Simulation summary

single Cr atom inserted into an amorphous SiCN:H network with 39 at.% H, in the +1 charge state, mean over the most stable site of each cell
functional: r2SCAN
remark: this method missed its lab check; the glass is a bond-switching model
minimum interatomic distance to Cr: 2.18 Å

gas-phase dissociation Nb(O)Et3⁺ (rearranged) → Nb(O)Et2 + C2H5⁺
functional: ωB97M-V//ωB97X-D3(BJ)
remark: not checked against measurements
0 K dissociation energy: 2.74 eV

In-Ga-O in the amorphous phase (In:Ga at. ratio 1:2), O atom (bonded to 1 In and 2 Ga; 3.43 Å from the defect) at interstitial H (charge -1; as H on metal; nearest metals Ga at 1.8 Å, In at 2.0 Å, In at 2.1 Å, Ga at 3.0 Å and Ga at 3.6 Å)
functional: LAK on r2SCAN geometries
remark: such values missed their lab check; a learned potential made the glass; usually not the lowest form at this charge
¹⁷O quadrupolar coupling constant C_Q: 4.78 MHz

an In dangling bond (backed by two P and one O) with added Cl near the interface of Al2O3 on In-terminated InP(001), 0.4 Å into the InP from interface 1, the upper cation-terminated (001) face of InP against Al2O3
functional: r2SCAN
remark: one site in one model; includes a wider rearrangement of the stack; the site was built around H, so may be tight; a lower structure may be missing; the passivant also bonds to other atoms; not checked against measurements
E$_{b}$ vs. free Cl atom (E$_{F}$ = E$_{V}$ of InP, positive when bound): 3.13 eV
Cl removal energy referenced to the free atom at E$_{F}$ = (E$_{c}$ + E$_{v}$)/2 of InP (positive if bound): 3.63 eV

amorphous In-Zn oxide (In:Zn = 2:1), In atom (bonded to 5 O; 3.73 Å from the defect) at an O vacancy holding one H (charge -1; as H on metal; the missing O was bonded to 3 In; nearest metals In at 1.8 Å, In at 2.1 Å, In at 2.7 Å, In at 3.5 Å and In at 3.6 Å)
functional: LAK on r2SCAN geometries
remark: such values missed their lab check, which had only other elements; a learned potential made the glass; it may ionize in a larger cell; metals trap two of the electrons, and in HSE06 such forms are almost never as stable as charge +1
¹¹⁵In quadrupole coupling C_Q (eQV_zz/h): -192 MHz

clean, adatom-reconstructed silicon(111)-2×2 surface, band of the Si-Si stretch of SiH bonded to two Cl and Si (mixed with the symmetric Si-Cl stretch of Cl bonded to Si; motion of the slab's own bonds; one mode per cell) at the reacting site after the step SiH2Cl2(g) → SiHCl2* + H* (at an adatom and the nearest rest atom (bare Si and bare Si)), 1.5 nm² surface cell
functional: rev-vdW-DF2
remark: the product may have lower forms
average length of the stretching bonds: 2.351 Å

In-Zn-O in the amorphous phase (In:Zn at. ratio 1:2), O atom (of a hydroxyl; neighbours Zn at 1.97 Å (which has 4 O), Zn at 2.13 Å (5 O), In at 2.41 Å (6 O); H at 0.972 Å; 0.97 Å from the defect) at interstitial H (charge -1; as a hydroxyl; nearest metals Zn at 2.5 Å, Zn at 2.5 Å, In at 2.7 Å, In at 2.9 Å and Zn at 3.0 Å)
functional: LAK ΔSCF on r2SCAN geometries
remark: a learned potential made the glass; it may ionize in a larger cell; metals trap two of the electrons, and in HSE06 such forms are almost never as stable as charge +1; includes a lasting rearrangement of the glass; without the cell's charged background, about 0.2 eV higher per unit of positive charge
XPS chemical shift ΔE$_{b}$ of the O 1s level relative to its mean in the defect-free film: 2.18 eV

Al$_{7}$BN$_{8}$ (No. 8), iridium substituting for aluminum, ordered-alloy cell, site 4b, N coordination number 4, mean interatomic distance to these N atoms 1.90 Å
functional: DD-RSH-CAM
remark: spin-orbit coupling matters here, and is left out; less sure for a partly filled d or f shell; a charge may not be stable
transition level (4+/3+) above E$_{v}$: 0.15 eV
transition level (4+/3+) below E$_{c}$: 5.75 eV

anatase TiO$_{2}$ (No. 141), manganese substituting for titanium, total magnetic moment 4 μB for q = -1 and 5 μB for q = -2
functional: DD-r2SCAN
remark: a lower electronic state was found; such values missed their lab check
optical ionization energy (vertical) for electron detrapping from charge -2: 2.16 eV

amorphous In-Ga oxide (In:Ga = 1:1), In atom (bonded to 6 O at 2.07 to 2.36 Å), defect-free, quenched sample 8
functional: r2SCAN
remark: such values missed their lab check, which had only other elements; a learned potential made the glass
¹¹⁵In quadrupole coupling C_Q (eQV_zz/h): 179 MHz
η$_{Q}$: 0.63

(010) β-Ga$_{2}$O$_{3}$ hydroxylated to 5.8 bridging and 5.8 terminal OH/nm², O atom (in CHO2; bonded to C; accepting an H bond from O) of reacted HCOOH (split into CHO2 (on Ga) and H (on O)), surface coverage 0.73 nm⁻²
functional: PBEsol ΔSCF on r2SCAN+rVV10 geometries
remark: its lab check passed, but had no case like this; other products may be lower
O 1s BE (vs. E$_{vac}$ of the adsorbate-free surface, one-point calibration to experiment): 537.17 eV
ΔBE(O 1s) vs. the substrate peak: 1.39 eV

perovskite SrHfO3 with 1 In for Hf and 1 Nb for Hf in 8 formula units, lowest arrangement found, stress-free, space group P-1, pseudocubic axes a ≤ b ≤ c
functional: PBEsol
remark: not checked against measurements
cell parameter a: 4.058 Å
lattice constant b: 4.067 Å
lattice constant c: 4.077 Å
formula-unit volume: 67.29 Å3
mean interoctahedral B–X–B bond angle: 156.4 degrees
max. cell-angle deviation from 90°: 0.4 degrees